Computed values

Compound	System	Theory	Remark	O K-edge XAS peak cross-section (1st of 2 peaks) [Mb]	X-ray absorption cross-section σ at the 2nd of 2 O K-edge peaks [Mb]
non-crystalline InGaZnO4	O atom (neighbours Ga at 1.85 Å (which has 5 O), Ga at 1.86 Å (4 O), Zn at 2.11 Å (5 O)), pristine, quenched model 3, 1 eV broadening, energies calibrated against the measured ZnO peak	r2SCAN with half a core hole	not checked against measurements; a learned potential made the glass	1.01	1.30